Relaxed structures from a DFT study of the ligand transfer F* + AlCl2(CH3) → Cl* + AlFCl(CH3), which hands Cl to a top Hf atom (originally bonded to 6 F) on HfF4(100)

They can include metastable forms and reference structures, such as a clean host or a free molecule. Learned potentials proposed many of the starting structures, and made any amorphous part.

A slab (AlCCl2F128H3Hf32), relaxed in r2SCAN+rVV10 with the first 54 atoms held:
167
Lattice="12.5099 0 0 -3.1301 12.1119 0 0 0 30" pbc="T T F"
F 6.862 3.337 6
F -0.847 4.198 6.009
F -0.958 9.393 6
F 3.844 10.254 6.009
F 12.185 1.041 6.611
F 3.534 3.062 6.595
F 4.365 7.097 6.611
F 8.224 9.118 6.595
F 9.27 5.714 6.898
F 1.45 11.769 6.898
F 7.005 0.626 7.086
F -0.815 6.682 7.086
F 9.272 3.13 7.294
F 1.452 9.186 7.294
Hf 7.364 2.529 7.61
Hf 10.753 4.718 7.566
Hf -0.456 8.585 7.61
Hf 2.933 10.774 7.566
F 1.586 2.205 8.095
F 6.276 8.261 8.095
F 4.196 5.037 8.199
F 8.885 11.093 8.199
F 5.468 2.561 8.308
F 10.158 8.617 8.308
F 11.482 2.902 8.389
F 3.661 8.958 8.389
Hf -0.117 1.059 8.47
Hf 3.429 3.119 8.461
Hf 4.573 7.115 8.47
Hf 8.118 9.175 8.461
F 7.421 4.031 8.985
F -0.319 5.206 9.028
F -0.399 10.087 8.985
F 4.371 11.262 9.028
F 1.973 4.347 9.243
F 6.662 10.404 9.243
F 10.512 0.708 9.254
F 3.602 1.217 9.28
F 8.157 1.512 9.276
F 6.129 6.044 9.302
F 2.691 6.764 9.254
F 8.292 7.274 9.28
F 0.337 7.568 9.277
F -1.691 12.1 9.302
F 9.638 5.04 9.384
F 1.818 11.096 9.384
F 0.243 1.979 10.409
F 4.248 3.604 10.396
Hf 7.881 5.522 10.368
Hf 1.084 5.927 10.354
F 4.932 8.034 10.409
F 8.938 9.661 10.396
Hf 0.06 11.578 10.368
Hf 5.774 11.983 10.354
F 7.158 0.292 11.418
F 6.283 4.603 11.418
F 2.774 5.402 11.428
F -0.666 6.372 11.407
F 5.308 10.255 11.45
F -1.533 10.654 11.413
F 7.473 11.456 11.401
F 4.665 0.394 11.505
F 2.288 0.92 11.519
F 9.442 1.507 11.522
F 8.662 3.917 11.463
F 0.6 4.207 11.452
F 9.353 6.45 11.499
F 6.976 6.977 11.524
F 1.613 7.57 11.514
F 0.848 9.969 11.458
F 0.003 0.395 12.339
Hf 0.912 2.279 12.333
F 2.779 3.085 12.344
Hf 4.384 4.428 12.319
Hf 5.604 8.324 12.335
Hf 9.071 10.487 12.306
F 4.685 6.448 12.36
F 7.473 9.137 12.377
F 5.161 2.577 12.742
F 11.422 2.57 12.722
F 3.601 8.633 12.699
F 9.86 8.63 12.736
Hf 5.961 0.716 13.11
F 7.549 2.069 13.064
Hf 9.427 2.871 13.129
F 10.337 4.755 13.071
Hf 10.654 6.767 13.106
F -0.263 8.124 13.108
Hf 1.613 8.923 13.126
F 2.514 10.81 13.082
F 0.905 3.618 13.941
F 5.697 4.778 13.938
F -0.205 5.789 13.931
F 5.558 9.674 13.922
F -2.142 10.828 13.918
F 7.838 11.004 13.94
F 4.038 0.54 13.999
F 9.697 0.992 14.046
F 1.623 1.225 14.018
F 8.082 4.178 14.024
F 3.182 4.848 14.007
F 8.703 6.576 13.98
F 1.937 7.025 13.999
F 0.257 10.263 13.974
F 4.449 11.833 13.97
F 6.287 7.282 14.054
F 6.115 1.481 15.026
F 10.185 3.21 15.041
F -1.74 7.47 15.037
Hf 1.439 5.29 15.088
Hf 7.168 5.699 15.102
F 2.324 9.239 15.064
Hf 6.1 11.307 15.076
Hf -0.662 11.742 15.061
F 7.061 9.709 15.941
F 0.729 0.002 16.146
F -1.106 9.973 16.126
F 8.337 0.73 16.198
F 2.138 3.649 16.179
F 6.754 3.918 16.202
F -0.201 4.475 16.158
F 8.927 5.21 16.178
F 5.382 5.991 16.219
F 0.511 6.857 16.172
F 4.519 10.393 16.199
F 1.067 11.265 16.181
F 2.86 1.178 16.385
F 2.832 6.043 16.376
F 7.538 7.181 16.439
F 7.492 12.095 16.424
Hf 6.913 2.002 16.972
Hf 10.458 4.123 16.972
Hf -0.969 8.084 16.964
F 9.526 8.49 16.988
Hf 2.6 10.165 17.014
F 11.476 2.279 17.075
F 4.878 2.376 17.054
F 6.197 0.072 17.284
F 8.804 2.894 17.264
F 0.879 9.014 17.294
F 10.876 6.146 17.375
F 3.373 8.276 17.367
Hf 12.028 0.467 17.804
Hf 2.993 2.645 17.834
F 5.719 8.06 17.817
Hf 7.633 8.882 17.808
F 3.974 4.443 17.943
Hf 4.325 6.515 17.869
F 9.05 10.603 18.106
F 1.223 1.457 18.262
F 6.61 10.375 18.464
F 6.836 2.166 18.832
F 1.673 3.93 18.844
F 10.625 4.002 18.837
F -1.097 8.343 18.817
F 2.598 10.236 18.887
F 2.655 6.38 19.106
F 3.626 1.766 19.359
F 8.157 7.991 19.374
F 11.224 0.772 19.463
Cl 5.706 5.926 19.659
H -0.659 6.057 19.765
Al 1.741 5.201 20.131
C 0.021 5.893 20.599
H 0.121 6.846 21.123
H -0.477 5.199 21.28
Cl 3.083 4.398 21.519
